With PBE, we obtain for δ-HAlO2 (space group Pmn21, #31) (biaxially strained by +3% in the (001) plane, cell otherwise fixed) a theoretical E_gap of 4.94 eV.

Calculations on BaMg2Sb2 (space group P-3m1, #164) (in the unit cell of BaMg2Bi2) with HSE06@PBE yield a theoretical E_gap of 1.40 eV.